DFT results

Formula; Symmetry; System; Functional; Remark; Result
Ba2TiNbO6; #123; +2% uniaxial deformation along [100], cell otherwise fixed; vdW-DF-cx; -; calculated VBM–CBM gap 0.00 eV
In2AlGaO6; Cm; -; PBE+D3; doubtful: it includes the strain energy of another functional's geometry; E_form -2.00 eV/atom